First-principles data

the transition state of the gas-phase ligand exchange Cu(hfac)(cod) + BH3 → CuH(cod) + BH2OC(CF3)(CHC(CF3)(O)) (singlet path, step 2 of 2; cod: 1,5-cyclooctadiene, hfac: hexafluoroacetylacetonate) was studied in ωB97X-D3(BJ), where its modulus of the imaginary frequency ω‡ equals 104 1/cm and its Hirshfeld charge of the first reactant fragment equals 0.22 e.
Within ωB97X-D3(BJ), the transition state of the gas-phase ligand exchange Co(CH2CHCH2)(CO)3 + AlI3 → CoI(CO)3 + Al(CH2CHCH2)I2 (singlet path, step 1 of 2) is found to have a modulus of the imaginary frequency ω‡ of 18 1/cm, a d(Co–Al) of the additional bond between the reactants of 3.04 Å, a Co-Al Mayer bond order (extra bond between the reactants) of 0.14 and a Hirshfeld charge of the first reactant fragment of 0.35 e.
Within B3LYP-D4/C-PCM, the first transition state for Sc–O bond cleavage in ScF2(H2O)-OSc(OH)2(H2O) (Sc2O3 cluster model) by HF in water (3 further explicit waters, etchant at 1 mol/L, a path on which the metal first binds the new group; at this point: Sc-F forms) is found to have a modulus of the imaginary frequency ωi of 126 1/cm and an angle between the forming bond and the leaving-group bond of 76 °.
the first transition state in the aqueous cleavage of the Ga-O bond of Ga(OH)2(H2O)-OSn(OH)3 (a cluster model of an oxide of In, Ga, Zn or Sn, such as IGZO or ITO) by oxalic acid (3 further explicit waters, etchant at 1 mol/L, a path on which the metal first binds the new group; at this point: Ga-O forms) was studied in B3LYP-D4/C-PCM, where its modulus of the imaginary frequency ωi equals 78 1/cm and its r(Ga–O, forming) equals 2.566 Å.
the transition state for the gas-phase protolysis reaction TaH2F3 + H2 → TaH3F2 + HF (singlet path) was studied in ωB97X-D3(BJ), where its modulus of the imaginary frequency ω‡ equals 427 1/cm, its d(Ta–H) of the additional bond between the reactants equals 2.10 Å, its Ta-H Mayer bond order (extra bond between the reactants) equals 0.17 and its Hirshfeld charge of the first reactant fragment equals -0.05 e.
Within ωB97X-D3(BJ), the transition state for the gas-phase addition reaction WOF4 + H2S → W(OH)(SH)F4 (singlet path) is found to have a modulus of the imaginary frequency ω‡ of 1359 1/cm and a Hirshfeld charge of the first reactant fragment of -0.08 e.
Within ωB97X-D3(BJ), the transition state for the gas-phase protolysis reaction SiH2I2 + H2O2 → SiHI2OOH + H2 (singlet path) is found to have a modulus of the imaginary frequency ω‡ of 1351 1/cm, a d(Si–H) of the additional bond between the reactants of 1.90 Å, a Si-H Mayer bond order (extra bond between the reactants) of 0.16 and a Hirshfeld charge of the first reactant fragment of -0.07 e.
Within ωB97X-D3(BJ), the transition state on the gas-phase abstraction pathway from Al(CH3)2Cl + Br to Al(CH2)(CH3)Cl + HBr (doublet path) is found to have a modulus of the imaginary frequency ω‡ of 218 1/cm, a d(Al–Br) of the additional bond between the reactants of 2.81 Å, an Al-Br Mayer bond order (extra bond between the reactants) of 0.30, a Hirshfeld charge of the first reactant fragment of -0.03 e and a net spin population on the first reactant fragment of 0.89.